Q: What does PBE0-D3(BJ)/SMD//B3LYP-D4 give for the aqueous cleavage of the Si-H bond of SiH-H on an edge of a ten-atom cage cut from silicon and capped with H, as on a (100) face (a cluster model of silicon) by HF with H3O⁺ (3 extra explicit H2O, [preassociated etchant] = 1 M, direct route, no adduct) (remark: this method missed its lab check)?
A: The effective activation Gibbs energy at 25 °C (maximum rise above the lowest preceding minimum, reactants included) is 97.4 kJ mol⁻¹ and the common logarithm of the transition-state theory (TST) rate per bond per second with 1 molar pre-associated etchant at 25 °C is -4.3.

Q: What does PBE0-D3(BJ)/SMD//B3LYP-D4 give for the reaction in which H3PO4 cleaves the W–N bond of WO2(OH)-NHWO2OH, a model fragment of an oxidised tungsten nitride surface, in an aqueous medium (with 3 extra explicit water molecules and 1 M etchant, route where the new group first attaches to the metal) (remark: this method missed its lab check; the vibrations don't confirm a saddle; the metal has fewer neighbors than in many solids, so may react far more easily than its film; the metal may hold too few waters; ωB97M-V's barriers on metals are below measured ones; forms with a further bridge, which can be much lower, were left out)?
A: The effective activation Gibbs energy at 25 °C (maximum rise above the lowest preceding minimum, reactants included) is 30.3 kJ mol⁻¹ and the log10 of the Eyring rate constant per bond (s⁻¹) at 25 °C and 1 M etchant is 7.5.

Task: estimate the LC-ωPBE-D3(BJ)/SMD//B3LYP-D4 result for Mo–O bond cleavage in MoO2(OH)-OMoO2OH (a cluster model of MoO3) by HCl in aqueous solution (3 extra explicit H2O, [preassociated etchant] = 1 M, via initial coordination of the entering group to the metal) (remark: this method missed its lab check; the metal has fewer neighbors than in many solids, so may react far more easily than its film; the metal may hold too few waters; ωB97M-V's barriers on metals are below measured ones; forms with a further bridge, which can be much lower, were left out).
Answer: effective activation Gibbs energy at 25 °C (maximum rise above the lowest preceding minimum, reactants included) 44.0 kJ mol⁻¹ and common logarithm of the transition-state theory (TST) rate per bond per second with 1 molar pre-associated etchant at 25 °C 5.1

Q: What does r2SCAN-D4/SMD//B3LYP-D4 give for the aqueous cleavage of the Si-H bond of Si(OSiH3)(SiH3)2-H (a cluster model of silicon's native oxide) by acid hydrolysis with H3O⁺ (3 additional explicit water molecules, 1 M etchant, direct pathway without adduct formation) (remark: this method missed its lab check; a structure keeps a stray imaginary mode; probably too high, as the hydronium must stay beside the bond)?
A: The effective activation Gibbs energy at 25 °C (maximum rise above the lowest preceding minimum, reactants included) is 111.7 kJ mol⁻¹ and the log10 of the Eyring rate constant per bond (s⁻¹) at 25 °C and 1 M etchant is -6.8.

Task: estimate the r2SCAN-D4/SMD//B3LYP-D4 result for Si–N bond cleavage in Si(NH2)F2-NHSiH3 (a silicon nitride cluster model) by OH⁻ with N(CH3)4⁺ in aqueous solution (3 additional explicit water molecules, 1 M preassociated etchant, associative pathway) (remark: this method missed its lab check; ωB97M-V's Si-N barriers are far below those from measured etch rates).
Answer: effective activation Gibbs energy at 25 °C (maximum rise above the lowest preceding minimum, reactants included) 49.1 kJ mol⁻¹ and common logarithm of the transition-state theory (TST) rate per bond per second with 1 molar pre-associated etchant at 25 °C 4.2

Q: What does LC-ωPBE-D3(BJ)/SMD//B3LYP-D4 give for the aqueous cleavage of the Si-C bond of SiF3-C2H5 (a cluster model of a low-k film, as made or after a plasma) by HF2⁻ (plus 3 explicit H2O, etchant conc. 1 M, proceeding associatively on a path other than the lowest found) (remark: this method missed its lab check)?
A: The effective activation Gibbs energy at 25 °C (maximum rise above the lowest preceding minimum, reactants included) is 126.5 kJ mol⁻¹.

Q: What does LC-ωPBE-D3(BJ)/SMD//B3LYP-D4 give for the aqueous cleavage of the Si-Ge bond of SiH(GeH3)(OH)-GeH3 (a cluster model of SiGe) by NH2O⁻ (3 further explicit waters, etchant at 1 mol/L, associative path) (remark: this method missed its lab check; ωB97M-V's barriers for Ge and SiGe are far above those from measured etch rates)?
A: The effective activation Gibbs energy at 25 °C (maximum rise above the lowest preceding minimum, reactants included) is 40.3 kJ mol⁻¹ and the log10 of the Eyring rate constant per bond (s⁻¹) at 25 °C and 1 M etchant is 5.7.

Task: estimate the PBE0-D3(BJ)/SMD//B3LYP-D4 result for the aqueous cleavage of the Si-Ge bond of Si(OH)3-GeH3 (a cluster model of SiGe) by HF2⁻ with NH4⁺ (3 further explicit waters, etchant at 1 mol/L, its parts already together, associative path) (remark: this method missed its lab check; ωB97M-V's barriers for Ge and SiGe are far above those from measured etch rates).
Answer: effective activation Gibbs energy at 25 °C (maximum rise above the lowest preceding minimum, reactants included) 44.8 kJ mol⁻¹ and common logarithm of the transition-state theory (TST) rate per bond per second with 1 molar pre-associated etchant at 25 °C 4.9

Task: estimate the r2SCAN-D4/SMD//B3LYP-D4 result for Y–O bond cleavage by F⁻ in the yttrium silicate cluster model Y(OH)2(H2O)-OSi(OH)3 in aqueous solution (explicit solvation by 3 extra H2O, etchant conc. 1 M, alternate mechanism to the lowest found, via initial addition of the new ligand to the metal) (remark: this method missed its lab check; the vibrations don't confirm a saddle; the metal has fewer neighbors than in many solids, so may react far more easily than its film; the metal may hold too few waters; ωB97M-V's barriers on metals are below measured ones; forms with a further bridge, which can be much lower, were left out).
Answer: effective activation Gibbs energy at 25 °C (maximum rise above the lowest preceding minimum, reactants included) 29.6 kJ mol⁻¹

Task: estimate the PBE0-D3(BJ)/SMD//B3LYP-D4 result for the wet-chemical step in which aqueous OH⁻ breaks the Si-F bond on post-halogen-etch silicon (modeled as the cluster Si(SiH3)3-F) (6 extra explicit H2O, [etchant] = 1 M, associative pathway) (remark: this method missed its lab check).
Answer: effective activation Gibbs energy at 25 °C (maximum rise above the lowest preceding minimum, reactants included) 15.6 kJ mol⁻¹ and log10 of the Eyring rate constant per bond (s⁻¹) at 25 °C and 1 M etchant 10.1

Task: estimate the ωB97M-V/C-PCM//B3LYP-D4 result for wet-chemical Si-H bond oxidation by aqueous H2O2 in a SiH(GeH3)(OH)-H cluster representing SiGe (extra explicit H2O: 3, etchant: 1 mol/L, reaction type: multistep oxidation) (remark: this method missed its lab check).
Answer: effective activation Gibbs energy at 25 °C (maximum rise above the lowest preceding minimum, reactants included) 133.7 kJ mol⁻¹ and log10 of the Eyring rate constant per bond (s⁻¹) at 25 °C and 1 M etchant -10.6

Task: estimate the r2SCAN-D4/SMD//B3LYP-D4 result for Al–O bond cleavage in AlCl2(H2O)-OAl(OH)2(H2O) (a cluster model of Al2O3) by HF in aqueous solution (with 3 extra explicit water molecules and 1 M etchant, route where the new group first attaches to the metal) (remark: this method missed its lab check; the metal has fewer neighbors than in many solids, so may react far more easily than its film; the metal may hold too few waters; ωB97M-V's barriers on metals are below measured ones; forms with a further bridge, which can be much lower, were left out).
Answer: effective activation Gibbs energy at 25 °C (maximum rise above the lowest preceding minimum, reactants included) 38.9 kJ mol⁻¹ and log10 of the Eyring rate constant per bond (s⁻¹) at 25 °C and 1 M etchant 6.0

Q: What does ωB97M-V/C-PCM//B3LYP-D4 give for the aqueous cleavage of the Si-Si bond of Si(OH)-Si across the dimer of a nine-atom cage cut from Si(100) and capped with H (a cluster model of silicon) by F⁻ (3 further explicit waters, etchant at 1 mol/L, associative path) (remark: this method missed its lab check)?
A: The effective activation Gibbs energy at 25 °C (maximum rise above the lowest preceding minimum, reactants included) is 31.2 kJ mol⁻¹ and the log10 of the Eyring rate constant per bond (s⁻¹) at 25 °C and 1 M etchant is 7.3.

Task: estimate the PBE0-D3(BJ)/SMD//B3LYP-D4 result for the aqueous cleavage of the Si-O bond of SiF3-OAl(OH)3⁻ (a cluster model of a silicate of Al) by F⁻ (3 extra explicit H2O, [etchant] = 1 M, associative pathway) (remark: this method missed its lab check; continuum solvation is poor at so high a charge; the metal has fewer neighbors than in many solids, so may react far more easily than its film; the metal may hold too few waters; forms with a further bridge, which can be much lower, were left out).
Answer: effective activation Gibbs energy at 25 °C (maximum rise above the lowest preceding minimum, reactants included) 51.1 kJ mol⁻¹ and log10 of the Eyring rate constant per bond (s⁻¹) at 25 °C and 1 M etchant 3.8

Task: estimate the ωB97M-V/C-PCM//B3LYP-D4 result for the aqueous cleavage of the Si-C bond of Si(OH)3-CH3 (a cluster model of a low-k organosilicate) by HF2⁻ (2 further explicit waters, etchant at 1 mol/L, associative path) (remark: this method missed its lab check).
Answer: effective activation Gibbs energy at 25 °C (maximum rise above the lowest preceding minimum, reactants included) 154.9 kJ mol⁻¹ and log10 of the Eyring rate constant per bond (s⁻¹) at 25 °C and 1 M etchant -14.3

Task: estimate the LC-ωPBE-D3(BJ)/SMD//B3LYP-D4 result for Si–N bond cleavage by aqueous H2PO4⁻ in the silicon nitride cluster model Si(NHSiH3)F2-NHSiH3 (plus 3 explicit H2O, etchant conc. 1 M, proceeding associatively on a path other than the lowest found) (remark: this method missed its lab check; ωB97M-V's Si-N barriers are far below those from measured etch rates).
Answer: effective activation Gibbs energy at 25 °C (maximum rise above the lowest preceding minimum, reactants included) 40.1 kJ mol⁻¹

Task: estimate the PBE0-D3(BJ)/SMD//B3LYP-D4 result for scission of the boron–oxygen bond of BF2-OSi(OH)3, a cluster model of borosilicate glass, by a pair of HF molecules in water (3 additional explicit water molecules, 1 M preassociated etchant, associative pathway) (remark: this method missed its lab check; rough, as its top isn't a saddle).
Answer: effective activation Gibbs energy at 25 °C (maximum rise above the lowest preceding minimum, reactants included) 80.8 kJ mol⁻¹ and common logarithm of the transition-state theory (TST) rate per bond per second with 1 molar pre-associated etchant at 25 °C -1.4

Task: estimate the r2SCAN-D4/SMD//B3LYP-D4 result for the aqueous cleavage of the Si-H bond of SiH(CH3)2-H (a cluster model of hydrogen-rich SiC or SiCO) by HF (3 further explicit waters, etchant at 1 mol/L, direct path with no adduct) (remark: this method missed its lab check).
Answer: effective activation Gibbs energy at 25 °C (maximum rise above the lowest preceding minimum, reactants included) 95.6 kJ mol⁻¹ and log10 of the Eyring rate constant per bond (s⁻¹) at 25 °C and 1 M etchant -3.9

Task: estimate the ωB97M-V/C-PCM//B3LYP-D4 result for Si-O bond breaking by HF2⁻(aq) in SiO2 modeled as a Si(OSiH3)F2-OSiH3 cluster (plus 4 explicit H2O, etchant conc. 1 M, proceeding associatively on a path other than the lowest found) (remark: this method missed its lab check).
Answer: effective activation Gibbs energy at 25 °C (maximum rise above the lowest preceding minimum, reactants included) 41.2 kJ mol⁻¹

Task: estimate the LC-ωPBE-D3(BJ)/SMD//B3LYP-D4 result for Ge–Ge bond scission by HF2⁻ in water for the germanium model cluster GeH2(GeH3)–GeH3 (2 additional explicit water molecules, 1 M etchant, direct pathway without adduct formation) (remark: this method missed its lab check; a lower path may exist; ωB97M-V's barriers for Ge and SiGe are far above those from measured etch rates).
Answer: effective activation Gibbs energy at 25 °C (maximum rise above the lowest preceding minimum, reactants included) 163.4 kJ mol⁻¹ and log10 of the Eyring rate constant per bond (s⁻¹) at 25 °C and 1 M etchant -15.8

Q: What does r2SCAN-D4/SMD//B3LYP-D4 give for the aqueous cleavage of the Si-N bond of Si(SiH3)2(NH2)-NHSiH3 (a cluster model of silicon-rich nitride) by F⁻ (3 extra explicit H2O, [etchant] = 1 M, associative pathway) (remark: this method missed its lab check; rough, as its top isn't a saddle; ωB97M-V's Si-N barriers are far below those from measured etch rates)?
A: The effective activation Gibbs energy at 25 °C (maximum rise above the lowest preceding minimum, reactants included) is 70.7 kJ mol⁻¹ and the log10 of the Eyring rate constant per bond (s⁻¹) at 25 °C and 1 M etchant is 0.4.

Task: estimate the PBE0-D3(BJ)/SMD//B3LYP-D4 result for the aqueous etch step in which OH⁻ breaks the Si-O bond of the Ti-silicate cluster SiF3-OTi(OH)3 (plus 3 explicit H2O, etchant conc. 1 M, proceeding associatively on a path other than the lowest found) (remark: this method missed its lab check; the metal has fewer neighbors than in many solids, so may react far more easily than its film; the metal may hold too few waters; forms with a further bridge, which can be much lower, were left out).
Answer: effective activation Gibbs energy at 25 °C (maximum rise above the lowest preceding minimum, reactants included) 63.9 kJ mol⁻¹

Task: estimate the ωB97M-V/C-PCM//B3LYP-D4 result for Si-Si cleavage by HF2⁻(aq) in silicon modeled as the Si(OH)3-Si(OH)3 cluster (3 extra explicit H2O, [etchant] = 1 M, associative pathway) (remark: this method missed its lab check).
Answer: effective activation Gibbs energy at 25 °C (maximum rise above the lowest preceding minimum, reactants included) 63.2 kJ mol⁻¹ and log10 of the Eyring rate constant per bond (s⁻¹) at 25 °C and 1 M etchant 1.7

Q: What does PBE0-D3(BJ)/SMD//B3LYP-D4 give for the aqueous cleavage of the Ge-Ge bond of GeH-Ge at a corner of a ten-atom cage cut from germanium and capped with H, as on a (111) face (a cluster model of germanium) by HF (3 further explicit waters, etchant at 1 mol/L, an alternative to the lowest path found, direct path with no adduct) (remark: this method missed its lab check; rough, as a constrained structure stands in for a saddle; ωB97M-V's barriers for Ge and SiGe are far above those from measured etch rates)?
A: The effective activation Gibbs energy at 25 °C (maximum rise above the lowest preceding minimum, reactants included) is 189.1 kJ mol⁻¹.